Relaxed structures from a DFT study of these cases:
- interstitial O in Pd2Al3 (P-3m1)
- interstitial O next to a vacancy of Al in Pd2Al3 (P-3m1)
- off-center O on Pd's site in Pd2Al3 (P-3m1)
- O at a vacancy of Pd near Pd on Al's site in Pd2Al3 (P-3m1)

They can include metastable forms and reference structures, such as a clean host or a free molecule. Learned potentials proposed many of the starting structures, and made any amorphous part.

A periodic cell (Al107OPd72), relaxed in r2SCAN:
180
Lattice="0 0 -15.4877 12.6541 7.3058 -5.1626 0 -14.6116 -5.1626" pbc="T T T"
Al 10.494 -6.118 -23.983
Al 10.544 -8.518 -22.488
Pd 6.329 -6.086 -21.462
Pd 10.509 -6.109 -21.476
Pd 8.448 -2.44 -21.461
Pd 10.553 1.207 -21.46
Pd 12.642 4.857 -21.472
Pd 2.11 -13.387 -21.431
Pd 4.21 -9.746 -21.442
Al 8.452 -7.297 -20.653
Al 10.597 -3.67 -20.748
Al 8.441 -0.008 -20.652
Al 2.09 -10.97 -20.502
Pd 6.341 -8.515 -19.837
Pd 8.444 -4.859 -19.842
Pd 10.534 -1.216 -19.826
O 1.305 -11.423 -18.801
Al 4.245 -9.725 -18.813
Al 2.117 -6.072 -18.818
Al 6.337 -6.08 -18.825
Al 10.565 -6.077 -18.847
Al 4.218 -2.428 -18.82
Al 8.445 -2.436 -18.825
Al 6.326 1.213 -18.819
Al 10.545 1.215 -18.821
Al 8.429 4.868 -18.822
Al 12.652 4.877 -18.82
Al 2.054 -13.139 -18.71
Al 0.194 -9.916 -18.71
Al 2.13 -8.477 -17.304
Al 6.337 -8.518 -17.315
Al 10.549 -8.517 -17.327
Al 4.219 -4.86 -17.313
Al 8.444 -4.87 -17.327
Al 12.652 -4.872 -17.339
Al 6.334 -1.214 -17.318
Al 10.547 -1.22 -17.315
Al 8.441 2.435 -17.317
Pd 4.222 -9.739 -16.295
Pd 2.115 -6.07 -16.288
Pd 6.324 -6.081 -16.303
Pd 10.546 -6.088 -16.313
Pd 4.215 -2.419 -16.298
Pd 8.436 -2.436 -16.3
Pd 6.342 1.216 -16.306
Pd 10.548 1.219 -16.299
Pd 8.439 4.872 -16.299
Pd 0.005 -9.648 -16.246
Al 0.011 -14.558 -15.585
Al 2.082 -10.974 -15.574
Al 0.008 -7.289 -15.452
Al 4.221 -7.299 -15.48
Al 8.436 -7.306 -15.496
Al 10.544 -3.654 -15.488
Al 2.106 -3.624 -15.472
Al 6.32 -3.644 -15.487
Al 4.212 0.012 -15.479
Al 8.438 0.001 -15.493
Al 6.337 3.657 -15.492
Al 10.551 3.66 -15.492
Pd 0.011 -12.17 -14.696
Pd 4.231 -12.161 -14.66
Pd 2.129 -8.519 -14.66
Pd 6.33 -8.522 -14.678
Pd 0.002 -4.859 -14.673
Pd 4.216 -4.855 -14.675
Pd 8.427 -4.868 -14.691
Pd 12.65 -4.873 -14.688
Pd 2.091 -1.192 -14.665
Pd 6.325 -1.213 -14.676
Pd 10.543 -1.217 -14.675
Pd 4.268 2.422 -14.685
Pd 8.448 2.437 -14.673
Pd 12.652 2.434 -14.678
Pd 10.559 6.089 -14.679
Al 2.101 -13.386 -13.656
Al 0.003 -9.752 -13.656
Al 4.213 -9.744 -13.653
Al 2.112 -6.087 -13.655
Al 6.317 -6.088 -13.665
Al 10.53 -6.097 -13.68
Al 4.198 -2.415 -13.655
Al 8.434 -2.435 -13.662
Al 12.645 -2.431 -13.651
Al 6.345 1.217 -13.655
Al 10.551 1.214 -13.657
Al 8.448 4.875 -13.662
Al 6.316 -8.53 -12.155
Al 0 -4.86 -12.154
Al 4.209 -4.856 -12.156
Al 8.411 -4.886 -12.17
Al 2.102 -1.166 -12.16
Al 6.323 -1.213 -12.154
Al 8.446 2.431 -12.15
Al 2.107 -8.525 -12.146
Al 10.545 -1.222 -12.148
Al 4.269 2.43 -12.141
Pd 10.471 -6.131 -11.188
Pd 2.106 -13.392 -11.134
Pd 0 -9.745 -11.134
Pd 4.211 -9.745 -11.123
Pd 2.107 -6.086 -11.133
Pd 6.3 -6.095 -11.144
Pd 0.002 -2.422 -11.136
Pd 4.212 -2.423 -11.135
Pd 8.419 -2.439 -11.147
Pd 2.192 1.175 -11.083
Pd 6.346 1.213 -11.125
Pd 10.557 1.207 -11.135
Pd 8.441 4.865 -11.14
Al 10.488 -3.645 -10.366
Al 2.105 -10.961 -10.321
Al -0.001 -7.308 -10.331
Al 4.207 -7.31 -10.318
Al 8.411 -7.32 -10.342
Al 6.312 -3.652 -10.331
Al 2.105 -3.645 -10.327
Al 4.237 -0.001 -10.29
Al 8.459 -0.017 -10.31
Al 10.549 3.643 -10.324
Al 6.334 3.652 -10.318
Al 12.652 7.305 -10.326
Pd 12.423 -5.004 -9.74
Pd 2.102 -8.524 -9.502
Pd 6.315 -8.53 -9.509
Pd 4.213 -4.87 -9.515
Pd 8.403 -4.876 -9.527
Pd 2.105 -1.228 -9.501
Pd 6.338 -1.222 -9.51
Pd 10.558 -1.246 -9.503
Pd 8.448 2.425 -9.513
Pd 10.543 6.079 -9.528
Al 4.21 -9.746 -8.479
Al 2.104 -6.087 -8.494
Al 6.321 -6.093 -8.497
Al 0.004 -2.427 -8.5
Al 4.216 -2.434 -8.496
Al 8.44 -2.44 -8.495
Al 6.329 1.219 -8.492
Al 10.552 1.19 -8.492
Al 8.432 4.862 -8.502
Al 0.022 -12.164 -7.038
Al 4.204 -12.179 -6.975
Al 2.1 -8.534 -6.975
Al 6.318 -8.528 -6.985
Al 0.007 -4.866 -6.993
Al 4.22 -4.866 -6.992
Al 8.44 -4.874 -7
Al 2.108 -1.215 -6.99
Al 6.336 -1.223 -6.991
Al 10.586 -1.25 -6.998
Al 4.215 2.434 -6.984
Al 8.444 2.42 -6.993
Al 10.519 6.074 -7.007
Pd 2.115 -6.075 -5.98
Pd -0.001 -2.435 -5.975
Pd 4.22 -2.433 -5.974
Pd 6.328 1.215 -5.971
Pd 8.417 4.85 -5.982
Pd 0.007 -9.744 -5.943
Al 0.008 -7.318 -5.154
Al 4.226 -7.299 -5.167
Al 2.11 -3.652 -5.167
Al 6.336 -3.651 -5.167
Al 4.216 0.001 -5.168
Al 6.318 3.645 -5.156
Al 10.539 3.639 -5.169
Al 12.633 7.252 -5.203
Pd 2.122 -8.474 -4.36
Pd 0.003 -4.875 -4.351
Pd 6.325 -1.219 -4.353
Pd 8.434 2.431 -4.352
Pd 10.524 6.063 -4.364
Pd 4.226 -4.862 -4.348
Pd 2.108 -1.22 -4.35
Pd 4.214 2.43 -4.34
Al -0.001 -2.438 -3.337
Al 2.108 1.208 -3.326
Al 0.002 -4.876 -1.829
Al 2.105 -1.216 -1.823

A periodic cell (Al107OPd72), relaxed in r2SCAN:
180
Lattice="0 0 -15.4877 12.6541 7.3058 -5.1626 0 -14.6116 -5.1626" pbc="T T T"
Al 10.797 -6.183 -23.883
Al 10.443 -8.576 -22.469
Pd 4.212 -9.735 -21.468
Pd 6.321 -6.093 -21.457
Pd 8.445 -2.45 -21.456
Pd 10.547 1.205 -21.458
Pd 10.362 -6.132 -21.385
Al 10.588 -3.702 -20.723
Al 8.386 -7.34 -20.571
Al 8.444 -0.016 -20.647
Al 10.54 3.64 -20.643
Pd 4.193 -12.182 -19.829
Pd 6.304 -8.543 -19.83
Pd 8.396 -4.856 -19.809
Pd 10.544 -1.243 -19.838
Al 0 -9.714 -18.819
Al 4.206 -9.748 -18.815
Al 2.106 -6.091 -18.822
Al 6.314 -6.088 -18.814
Al 10.557 -6.091 -18.819
Al 4.226 -2.439 -18.824
Al 8.44 -2.447 -18.818
Al 6.32 1.212 -18.817
Al 10.551 1.204 -18.823
Al 8.417 4.852 -18.83
Al 1.857 -13.489 -18.721
O 0 -13.558 -18.29
Al 2.101 -8.537 -17.322
Al 6.319 -8.535 -17.314
Al 10.552 -8.516 -17.314
Al 4.213 -4.88 -17.314
Al 8.437 -4.875 -17.308
Al 6.332 -1.226 -17.316
Al 10.553 -1.223 -17.325
Al 8.433 2.426 -17.316
Al 0 -14.247 -16.526
Pd 4.209 -9.756 -16.293
Pd 0 -9.705 -16.317
Pd 2.107 -6.101 -16.296
Pd 6.322 -6.097 -16.293
Pd 10.55 -6.085 -16.291
Pd 0 -2.462 -16.307
Pd 4.225 -2.446 -16.304
Pd 8.44 -2.432 -16.292
Pd 2.103 1.208 -16.261
Pd 6.32 1.209 -16.296
Pd 10.544 1.23 -16.304
Pd 8.404 4.848 -16.297
Al 2.066 -11.008 -15.561
Al 0 -7.328 -15.482
Al 4.21 -7.322 -15.485
Al 8.437 -7.305 -15.493
Al 2.114 -3.666 -15.48
Al 6.33 -3.658 -15.493
Al 10.547 -3.651 -15.49
Al 4.213 -0.007 -15.478
Al 8.437 0.006 -15.485
Al 6.297 3.634 -15.469
Al 10.556 3.68 -15.487
Pd 0 -12.257 -14.726
Pd 2.11 -8.549 -14.676
Pd 6.327 -8.525 -14.675
Pd 10.54 -8.519 -14.673
Pd 0 -4.876 -14.674
Pd 4.222 -4.884 -14.674
Pd 8.434 -4.871 -14.67
Pd 2.12 -1.238 -14.689
Pd 6.33 -1.221 -14.675
Pd 10.549 -1.208 -14.687
Pd 8.433 2.44 -14.678
Pd 10.55 6.09 -14.657
Al 2.097 -13.397 -13.657
Al 0 -9.808 -13.695
Al 4.214 -9.753 -13.656
Al 2.103 -6.102 -13.66
Al 6.334 -6.094 -13.655
Al 4.237 -2.454 -13.667
Al 0 -2.413 -13.664
Al 8.442 -2.437 -13.659
Al 6.316 1.221 -13.655
Al 10.549 1.232 -13.669
Al 8.46 4.876 -13.661
Al 10.539 -6.086 -13.643
Al 0 -12.189 -12.185
Al 2.101 -8.528 -12.163
Al 6.322 -8.532 -12.153
Al 4.221 -4.88 -12.153
Al 0 -4.828 -12.153
Al 6.335 -1.219 -12.153
Al 10.548 -1.201 -12.165
Al 4.207 2.42 -12.163
Al 8.429 2.437 -12.159
Al 8.446 -4.875 -12.144
Al 2.211 -1.27 -12.144
Pd 0 -9.748 -11.154
Pd 0 -2.317 -11.158
Pd 2.104 -13.39 -11.129
Pd 4.214 -9.738 -11.13
Pd 2.11 -6.076 -11.141
Pd 6.334 -6.097 -11.134
Pd 10.551 -6.098 -11.099
Pd 4.25 -2.458 -11.134
Pd 8.442 -2.429 -11.143
Pd 2.292 1.174 -11.06
Pd 6.333 1.213 -11.132
Pd 10.546 1.235 -11.148
Pd 8.438 4.872 -11.139
Al 0 -7.297 -10.351
Al 0 -14.608 -10.307
Al 2.107 -10.957 -10.328
Al 4.217 -7.3 -10.322
Al 8.441 -7.313 -10.316
Al 6.357 -3.672 -10.306
Al 2.098 -3.626 -10.325
Al 10.523 -3.631 -10.332
Al 8.438 0.005 -10.33
Al 6.33 3.653 -10.33
Al 10.547 3.66 -10.327
Al 4.268 -0.034 -10.246
Pd 0 -12.172 -9.521
Pd 2.105 -8.514 -9.524
Pd 6.324 -8.527 -9.513
Pd 4.221 -4.866 -9.515
Pd 8.461 -4.876 -9.504
Pd 0 -4.846 -9.535
Pd 2.104 -1.216 -9.494
Pd 6.35 -1.237 -9.505
Pd 10.54 -1.199 -9.526
Pd 4.258 2.45 -9.484
Pd 8.444 2.436 -9.514
Al 0 -9.725 -8.512
Al 4.212 -9.743 -8.497
Al 2.105 -6.073 -8.506
Al 6.338 -6.084 -8.492
Al 0 -2.399 -8.51
Al 4.194 -2.429 -8.499
Al 8.448 -2.442 -8.49
Al 6.34 1.218 -8.489
Al 10.548 1.215 -8.497
Al 8.428 4.867 -8.499
Al 0 -12.171 -7.024
Al 4.208 -12.18 -6.981
Al 2.106 -8.507 -7.003
Al 6.319 -8.525 -6.99
Al 4.225 -4.869 -6.996
Al 8.447 -4.886 -7
Al 0 -4.843 -7.003
Al 2.102 -1.211 -6.989
Al 6.335 -1.229 -6.989
Al 10.553 -1.231 -6.997
Al 4.218 2.431 -6.983
Al 8.441 2.426 -6.989
Al 10.525 6.077 -6.991
Pd 0 -9.695 -6.001
Pd 2.108 -6.071 -5.986
Pd 0 -2.426 -5.965
Pd 4.216 -2.434 -5.976
Pd 6.332 1.209 -5.968
Pd 8.429 4.859 -5.979
Al 2.131 -10.937 -5.169
Al 0 -7.288 -5.174
Al 4.216 -7.301 -5.168
Al 6.324 -3.653 -5.167
Al 2.107 -3.645 -5.164
Al 4.217 0.001 -5.168
Al 6.324 3.648 -5.168
Pd 0 -12.025 -4.53
Pd 2.114 -8.505 -4.363
Pd 0 -4.866 -4.352
Pd 4.21 -4.87 -4.351
Pd 6.327 -1.219 -4.35
Pd 10.534 6.068 -4.364
Pd 2.114 -1.214 -4.348
Pd 4.22 2.434 -4.345
Pd 8.432 2.421 -4.349
Al 0 -2.435 -3.331
Al 2.115 1.22 -3.318
Al 0 -4.886 -1.829
Al 2.129 -1.229 -1.829
Al 0 -0.036 -0.156

A periodic cell (Al108OPd71), relaxed in r2SCAN:
180
Lattice="0 0 -15.4877 12.6541 7.3058 -5.1626 0 -14.6116 -5.1626" pbc="T T T"
Al 8.438 -9.733 -23.989
O 12.125 -4.13 -24.049
Al 10.287 -6.285 -23.95
Al 12.648 -2.347 -23.937
Al 12.544 -4.824 -22.444
Pd 4.232 -9.737 -21.473
Pd 6.323 -6.088 -21.463
Pd 10.542 -6.101 -21.486
Pd 8.434 -2.431 -21.463
Pd 10.542 1.218 -21.463
Pd 2.093 -13.384 -21.429
Al 8.431 -7.309 -20.651
Al 4.206 -7.317 -20.638
Al 12.642 -7.31 -20.649
Al 10.533 -3.64 -20.626
Pd 4.195 -12.163 -19.848
Pd 6.328 -8.522 -19.84
Pd 10.541 -8.523 -19.838
Pd 8.434 -4.872 -19.837
Pd 12.638 -4.863 -19.832
Pd 10.532 -1.204 -19.823
Al 4.216 -9.739 -18.828
Al 2.109 -6.114 -18.824
Al 6.324 -6.091 -18.821
Al 10.542 -6.09 -18.823
Al 4.218 -2.437 -18.827
Al 8.433 -2.434 -18.819
Al 6.328 1.214 -18.828
Al 10.541 1.227 -18.818
Al 4.234 -12.154 -17.319
Al 2.117 -8.527 -17.304
Al 6.327 -8.523 -17.318
Al 4.216 -4.876 -17.319
Al 8.437 -4.871 -17.314
Al 12.65 -4.871 -17.305
Al 6.331 -1.223 -17.319
Al 10.54 -1.216 -17.309
Al 8.437 2.44 -17.318
Al 10.556 6.015 -17.296
Pd 2.034 -13.351 -16.389
Pd 4.221 -9.737 -16.301
Pd 2.11 -6.088 -16.301
Pd 6.33 -6.088 -16.297
Pd 10.544 -6.09 -16.298
Pd -0.001 -2.44 -16.303
Pd 4.224 -2.44 -16.306
Pd 8.434 -2.438 -16.296
Pd 6.333 1.213 -16.306
Pd 10.545 1.22 -16.296
Pd 8.428 4.862 -16.296
Pd 0.007 -9.694 -16.237
Al 2.1 -10.941 -15.504
Al 0 -7.288 -15.462
Al 4.223 -7.301 -15.48
Al 8.437 -7.309 -15.486
Al 12.653 -7.304 -15.48
Al 2.109 -3.651 -15.493
Al 6.332 -3.655 -15.48
Al 10.548 -3.655 -15.485
Al 4.231 -0.009 -15.529
Al 8.438 -0.003 -15.481
Al 6.319 3.648 -15.481
Al 10.542 3.645 -15.465
Pd 4.195 -12.18 -14.697
Pd 2.123 -8.508 -14.659
Pd 6.328 -8.529 -14.678
Pd 0.002 -4.87 -14.676
Pd 4.219 -4.864 -14.677
Pd 8.445 -4.875 -14.673
Pd 12.651 -4.873 -14.656
Pd 2.092 -1.214 -14.683
Pd 6.333 -1.222 -14.673
Pd 10.547 -1.218 -14.679
Pd 8.428 2.431 -14.675
Al 2.093 -13.383 -13.683
Al 4.215 -9.742 -13.661
Al 2.118 -6.078 -13.655
Al 6.335 -6.087 -13.658
Al 0.007 -2.448 -13.664
Al 4.215 -2.42 -13.663
Al 8.448 -2.442 -13.651
Al 2.256 1.126 -13.682
Al 6.308 1.213 -13.664
Al 10.545 1.213 -13.656
Al 8.431 4.867 -13.657
Al 0.002 -9.731 -13.639
Al 10.561 -6.089 -13.639
Al 4.206 -12.178 -12.164
Al 6.322 -8.527 -12.16
Al 0.002 -4.873 -12.152
Al 4.225 -4.857 -12.155
Al 2.103 -1.248 -12.153
Al 10.543 -1.232 -12.152
Al 8.429 2.426 -12.155
Al 12.652 2.435 -12.153
Al 10.546 6.086 -12.153
Al 2.115 -8.521 -12.149
Al 8.458 -4.864 -12.146
Al 12.627 -4.846 -12.076
Al 6.356 -1.234 -12.147
Pd 2.105 -13.393 -11.145
Pd 0 -9.74 -11.133
Pd 4.221 -9.743 -11.141
Pd 2.116 -6.084 -11.135
Pd 6.33 -6.08 -11.137
Pd 10.549 -6.095 -11.1
Pd 8.459 -2.451 -11.132
Pd 0.003 -2.443 -11.135
Pd 4.233 -2.431 -11.136
Pd 6.328 1.207 -11.139
Pd 10.538 1.216 -11.135
Pd 8.439 4.866 -11.138
Al 8.418 -7.32 -10.41
Al 12.65 -7.271 -10.432
Al 4.194 0.016 -10.36
Al 2.106 -10.96 -10.32
Al 0.003 -7.303 -10.328
Al 4.224 -7.302 -10.322
Al 2.12 -3.651 -10.319
Al 6.353 -3.652 -10.317
Al 8.446 -0.019 -10.325
Al 6.327 3.646 -10.324
Al 10.545 3.648 -10.323
Al 10.904 -3.844 -9.965
Pd 2.115 -8.519 -9.522
Pd 6.327 -8.525 -9.52
Pd 0.006 -4.87 -9.509
Pd 4.23 -4.866 -9.513
Pd 8.496 -4.855 -9.514
Pd 10.566 -1.263 -9.527
Pd 2.105 -1.197 -9.533
Pd 6.317 -1.209 -9.508
Pd 8.432 2.428 -9.514
Pd 10.546 6.085 -9.516
Al 2.085 -13.384 -8.479
Al 0.005 -9.752 -8.506
Al 4.217 -9.743 -8.5
Al 2.117 -6.078 -8.498
Al 6.357 -6.082 -8.505
Al 0 -2.434 -8.496
Al 4.218 -2.427 -8.5
Al 8.451 -2.428 -8.506
Al 6.316 1.217 -8.502
Al 10.545 1.194 -8.504
Al 8.434 4.861 -8.502
Al 2.122 -8.498 -7.003
Al 6.332 -8.517 -6.999
Al 4.226 -4.872 -6.994
Al 8.415 -4.838 -6.978
Al 2.105 -1.209 -7
Al 6.327 -1.217 -6.993
Al 10.542 -1.205 -6.981
Al 8.434 2.424 -6.997
Al 10.54 6.08 -6.996
Pd 0.007 -9.687 -6.02
Pd 2.115 -6.092 -5.97
Pd 0.001 -2.437 -5.976
Pd 4.21 -2.435 -5.978
Pd 6.319 1.221 -5.977
Pd 8.434 4.859 -5.983
Al 2.083 -10.96 -5.34
Al -0.001 -7.297 -5.185
Al 2.108 -3.654 -5.158
Al 6.321 -3.651 -5.157
Al 4.214 0 -5.166
Al 8.43 0.005 -5.163
Al 10.546 3.648 -5.17
Al 6.323 3.651 -5.16
Pd 0.001 -4.873 -4.352
Pd 4.217 -4.874 -4.351
Pd 2.107 -1.214 -4.355
Pd 6.325 -1.218 -4.353
Pd 4.21 2.432 -4.355
Pd 8.433 2.439 -4.354
Pd 2.091 -8.58 -4.342
Pd 10.564 6.074 -4.347
Al 0.001 -2.434 -3.334
Al 0 -4.879 -1.834
Al 2.115 -1.218 -1.834
Al 4.23 2.425 -1.838

A periodic cell (Al108OPd71), relaxed in r2SCAN:
180
Lattice="0 0 -15.4877 12.6541 7.3058 -5.1626 0 -14.6116 -5.1626" pbc="T T T"
Al 10.851 -6.103 -24.017
Al 10.546 -8.504 -22.482
Pd 4.219 -9.729 -21.471
Pd 8.432 -9.74 -21.465
Pd 6.339 -6.09 -21.464
Pd 8.437 -2.437 -21.46
Pd 10.542 1.221 -21.461
Pd 10.538 -6.087 -21.442
Al 6.29 -10.97 -20.634
Al 8.432 -7.312 -20.639
Al 10.537 -3.653 -20.625
Al 8.435 0.001 -20.639
Al 10.546 3.66 -20.637
Pd 4.119 -12.169 -19.827
Pd 6.326 -8.529 -19.84
Pd 8.431 -4.871 -19.835
Pd 10.554 -1.222 -19.843
Al 1.803 -13.408 -18.854
O 0 -12.813 -18.76
Al 4.216 -9.751 -18.826
Al 0 -9.515 -18.823
Al 2.105 -6.101 -18.83
Al 6.325 -6.091 -18.822
Al 10.535 -6.092 -18.806
Al 4.229 -2.443 -18.826
Al 8.433 -2.436 -18.819
Al 6.326 1.218 -18.821
Al 10.546 1.219 -18.82
Al 8.461 4.884 -18.824
Al 4.154 -12.193 -17.327
Al 2.147 -8.515 -17.309
Al 6.321 -8.526 -17.318
Al 4.214 -4.875 -17.317
Al 8.434 -4.866 -17.313
Al 6.323 -1.217 -17.314
Al 10.544 -1.217 -17.316
Al 8.427 2.441 -17.315
Al 0 -12.154 -17.105
Pd 0 -9.76 -16.345
Pd 4.217 -9.743 -16.298
Pd 2.112 -6.085 -16.299
Pd 6.325 -6.086 -16.299
Pd 10.542 -6.089 -16.29
Pd 0 -2.477 -16.326
Pd 4.212 -2.437 -16.294
Pd 8.433 -2.43 -16.299
Pd 2.116 1.204 -16.308
Pd 6.31 1.22 -16.292
Pd 10.537 1.218 -16.299
Al 2.118 -10.959 -15.462
Al 0 -7.307 -15.493
Al 4.219 -7.305 -15.477
Al 8.432 -7.307 -15.491
Al 10.545 -3.651 -15.476
Al 2.108 -3.646 -15.474
Al 6.324 -3.65 -15.481
Al 4.206 0 -15.476
Al 8.427 0.003 -15.476
Al 10.54 3.653 -15.493
Pd 2.1 -8.527 -14.68
Pd 6.324 -8.523 -14.673
Pd 0 -4.874 -14.677
Pd 4.218 -4.87 -14.672
Pd 8.433 -4.869 -14.68
Pd 2.062 -1.189 -14.688
Pd 6.319 -1.214 -14.678
Pd 10.545 -1.214 -14.677
Pd 8.418 2.439 -14.68
Pd 10.542 6.082 -14.672
Pd 0 -12.179 -14.607
Al 0 -9.739 -13.655
Al 4.221 -9.742 -13.657
Al 2.108 -6.087 -13.658
Al 6.328 -6.088 -13.658
Al 10.555 -6.081 -13.657
Al 0 -2.425 -13.665
Al 4.193 -2.422 -13.662
Al 8.435 -2.435 -13.66
Al 6.277 1.237 -13.661
Al 10.538 1.23 -13.667
Al 8.429 4.866 -13.659
Al 4.22 -12.172 -12.151
Al 2.11 -8.523 -12.154
Al 6.331 -8.523 -12.151
Al 0 -4.867 -12.156
Al 4.227 -4.865 -12.152
Al 8.427 -4.874 -12.158
Al 2.108 -1.198 -12.157
Al 6.321 -1.215 -12.16
Al 10.543 -1.199 -12.162
Al 8.416 2.431 -12.16
Al 10.545 6.087 -12.152
Al 0 -12.173 -12.112
Pd 0 -9.733 -11.13
Pd 4.221 -9.736 -11.137
Pd 2.117 -6.088 -11.136
Pd 6.344 -6.086 -11.13
Pd 10.538 -6.102 -11.146
Pd 0 -2.435 -11.139
Pd 4.222 -2.435 -11.14
Pd 8.435 -2.423 -11.146
Pd 2.116 1.218 -11.117
Pd 6.315 1.215 -11.139
Pd 10.537 1.226 -11.146
Pd 8.433 4.869 -11.137
Al 10.575 -3.664 -10.482
Al 0 -14.609 -10.314
Al 2.109 -10.956 -10.313
Al 6.33 -10.955 -10.319
Al 0 -7.3 -10.327
Al 4.227 -7.302 -10.314
Al 8.448 -7.306 -10.313
Al 2.114 -3.653 -10.331
Al 6.364 -3.664 -10.309
Al 0 -0.011 -10.29
Al 4.222 -0.006 -10.314
Al 8.433 0 -10.325
Al 6.324 3.65 -10.332
Al 10.542 3.654 -10.327
Pd 0 -12.17 -9.489
Pd 2.109 -8.52 -9.515
Pd 6.335 -8.52 -9.516
Pd 10.592 -8.495 -9.525
Pd 0 -4.868 -9.517
Pd 4.236 -4.867 -9.517
Pd 8.535 -4.863 -9.502
Pd 2.112 -1.224 -9.509
Pd 6.328 -1.223 -9.515
Pd 10.543 -1.235 -9.517
Pd 4.223 2.435 -9.51
Pd 8.435 2.432 -9.515
Pd 10.541 6.086 -9.521
Al 2.099 -13.387 -8.494
Al 0 -9.749 -8.479
Al 4.219 -9.741 -8.498
Al 2.116 -6.076 -8.504
Al 6.377 -6.069 -8.498
Al 0 -2.438 -8.498
Al 4.225 -2.44 -8.497
Al 8.438 -2.445 -8.501
Al 2.119 1.214 -8.481
Al 6.329 1.215 -8.496
Al 10.549 1.204 -8.505
Al 8.425 4.862 -8.501
Al 2.111 -8.504 -6.999
Al 6.333 -8.52 -6.997
Al 0 -4.865 -6.999
Al 4.238 -4.875 -6.998
Al 8.5 -4.887 -7.002
Al 2.11 -1.219 -6.99
Al 6.333 -1.22 -6.993
Al 10.507 -1.209 -6.984
Al 8.44 2.431 -6.991
Al 10.512 6.063 -7.009
Al 0 -12.175 -6.916
Pd 2.117 -6.08 -5.984
Pd 0 -2.436 -5.977
Pd 4.221 -2.437 -5.974
Pd 2.112 1.216 -5.965
Pd 6.329 1.22 -5.974
Pd 8.442 4.869 -5.969
Pd 0 -9.746 -5.941
Al 2.079 -10.969 -5.319
Al 0 -7.283 -5.223
Al 4.221 -7.306 -5.163
Al 2.112 -3.652 -5.164
Al 6.33 -3.656 -5.17
Al 4.223 -0.001 -5.166
Pd 2.111 -8.541 -4.355
Pd 0 -4.871 -4.362
Pd 4.219 -4.874 -4.353
Pd 2.113 -1.22 -4.358
Pd 4.221 2.437 -4.355
Pd 6.33 -1.217 -4.348
Pd 8.436 2.436 -4.347
Al 0 -2.437 -3.343
Al 0 -4.892 -1.842
Al 2.142 -1.242 -1.846
Al 4.227 2.431 -1.832
Al 0 -0.024 -0.29
